Simulation summary

gaseous MoO2(NEtMe), name: (ethylmethylamido)dioxomolybdenum
functional: binary-encounter-Bethe (BEB) theory on Hartree-Fock orbitals with an ωB97M-V threshold
remark: not checked against measurements; Hartree-Fock's electronic state may differ from DFT's
σ_max (total electron-impact ionization): 16.0 Å²
energy of the electron-impact ionisation cross-section maximum: 85 eV

gaseous Nb(O)Me, name: methyloxoniobium
functional: binary-encounter-Bethe (BEB) theory on Hartree-Fock orbitals with an ωB97M-V threshold
remark: not checked against measurements; Hartree-Fock's electronic state may differ from DFT's
σ_max (total electron-impact ionization): 9.51 Å²
energy of the electron-impact ionisation cross-section maximum: 73 eV